First-principles data

At the MS0 level, Ag₂IrMo₂Pt₃ (Pmm2, #25) (-3% uniaxial strain along [001], other dimensions held) shows a DOS near EF (about ±0.2 eV) of 0.855 states/eV per atom.
At the rev-vdW-DF2 level, HfPt₂S₈Sn (C2/m, #12) shows an average volume per atom of 20 Å3/atom.
At the rev-vdW-DF2 level, Ga₃SSe₂ (P3m1, #156) (at 8 GPa) shows an average volume per atom of 20 Å3/atom.
At the DFT-r2SCAN level, CdGa₃ (Cmmm, #65) shows a DOS near EF (about ±0.2 eV) of 0.342 states/eV per atom.
According to DFT-PBEsol, AlGaIn₂N₄ (Amm2, #38) (-1% uniaxial strain along [100]) has an optical absorption threshold at 10 per micron of 2.485 eV, a spectral reflectance at 589 nm of 21.38 %, an optical constant n at 589 nm of 2.661, an extinction coefficient κ (λ = 589 nm) of 0.369, an optical constant n at 193 nm of 2.319 and an extinction coefficient κ (λ = 193 nm) of 1.558.
At the DFT-r2SCAN level, GeNbO₄ (Cmmm, #65) (+1% biaxial strain in the (001) plane) shows a calculated band gap Eg of 0.0 eV.
At the DFT-PBEsol level, Ga₂MnRh₃ (P3̄m1, #164) (spins 90° spiral) shows a maximum site-projected spin moment of 3.575 μ_B.
According to DFT-HSE06, Mg₂O₈Sb₂Sr (R3̄, #148) (+0.75% biaxial strain in the (0001) plane) has a calculated Eg^dir of 3.833 eV, an orientationally averaged effective hole mass (harmonic average) of 2.739 m0, a strain energy of 0.775 meV atom⁻¹ and an average in-plane stress (tensile positive) of 1.296 GPa.
At the DFT-HSE06 level, C₄Hf₂MoSi (P3m1, #156) (P3m1 order with 30% unlike pairs) shows a DOS near EF (about ±0.4 eV) of 0.217 states/eV per atom.
At the DFT-r2SCAN level, AuAg6 (R-3m) shows an average volume per atom of 17 Å3/atom.
At the TASK level, InMg₂O₆Sb (R3, #146) (-1% uniaxial strain along [0001]) shows a calculated band gap Eg of 4.1 eV.
At the vdW-DF-cx level, Au₅NaZn (I4̄m2, #119) (on the lattice of SrAu5Zn) (remark: doubtful: the k-mesh, or the interpolation on it, may be too coarse) shows a DOS near EF (about ±0.2 eV) of 0.246 states/eV per atom.
According to DFT-HSE06, CPd₃ (P6₃22, #182) has a DOS near EF (about ±0.2 eV) of 0.301 states/eV per atom.
At the DFT-HSE06 level, HfZrPt2AlBi (I-4) (-2% uniaxial strain along [001]) shows a calculated band gap Eg of 1.1 eV.
At the r2SCAN-L level, delta-tungsten mononitride (P6̄m2, #187) shows a DOS near EF (about ±0.2 eV) of 0.537 states/eV per atom and a Fermi-surface average of vF of 6.797 10⁵ m/s.
According to MS-PBEl, In2SeS (P21/m) has a calculated band gap Eg of 0.9 eV.
At the DFT-HSE06 level, Hf2NbSn (Cmcm) shows a DOS near EF (about ±0.2 eV) of 0.608 states/eV per atom.
At the DFT-HSE06 level, Bi₂FeO₆Ru (P4/mmm, #123) (at 10 GPa) shows a magnetization M of 0.6 μB per atom.
According to SCAN+rVV10, O₂P₂Te (I4/mmm, #139) has a ΔHf of -0.2 eV per atom.
At the DFT-r2SCAN level, rubidium lead trichloride (RbPbCl₃) (R3̄c, #167) shows a calculated band gap Eg of 2.9 eV.
At the PET-OMat-S (machine-learned potential) level, HfMnMo₂ (F4̄3m, #216) shows an average volume per atom of 16 Å3/atom.
According to DFT-HSE06, S₁₂WY₆ (R3̄, #148) (-2.4% biaxial strain in the (0001) plane, other dimensions held) has an average nearest-neighbor distance of 2.513 Å, a shortest Y nearest-neighbour distance of 2.600 Å and a longest Y–neighbour distance in the first coordination sphere of 2.976 Å.
According to PET-MAD-S 1.6+D3(BJ) (machine-learned potential), C₂H₆Br₅SeTa (Cmc2₁, #36) has an average volume per atom of 20 Å3/atom.
At the DFT-PBEsol level, Fe₂NiW (P4/mmm, #123) (+1.6% biaxial strain in the (001) plane) shows an average volume per atom of 12 Å3/atom.